Computed values

NbHS2 (space group R3m) by DFT-HSE06 -> theoretical smallest direct gap 2.71 eV
hexagonal KLiO (space group P63/mmc) by B3LYP -> theoretical smallest direct gap 4.45 eV, theoretical density 2.45 g/cm3
tetragonal CsCuBr4 (space group I4/mcm) by r²SCAN+rVV10 -> theoretical smallest direct gap 0.32 eV
double perovskite LiSr2ReO6 (space group Fm-3m) by DFT-HSE06 -> theoretical smallest direct gap 3.15 eV